DFT results

[DFT (PBEsol)] B2 ScAg, neutral silver vacancy, scandium-rich, 32 atoms/cell: formation energy = 0.9 eV
[rVV10] WMo3Se2Te6, neutral tungsten-on-tellurium antisite defect (site 5 of 6) in a sheet, calculated in a cell of 24 atoms: density of states within about 0.4 eV of the Fermi level = 0.325 states/eV per atom